Simulation summary

compound & symmetry & functional & avg. distance from As to its 8 NNs [Å] \\
\hline
orthorhombic Zr₃Ni₄BiAsSb₂ & #23 & HSE06 & 2.746 \\